Simulation summary

AlGaO₂Zr₁₂ (#148) by DFT (PBEsol) → cell volume per atom 19.1 Å^3/atom